Computed values

When vacancy-mediated Sn diffusion in HfN (space group Fm-3m) (replacing nitrogen, with a nitrogen-site vacancy as its partner) is calculated with r2SCAN (remark: this method missed its lab check), the Q at fixed vacancy concentration is 2.74 eV. When polar orthorhombic (Pca21) HfO2 with S on 3.12% of the anion sites (stress-free, Hf32O62S2 cell) is calculated with r²SCAN+rVV10, the average Born effective charge of Hf is 5.21 e, the average Born effective charge of O is -2.63 e and the average Born effective charge of S is -1.89 e.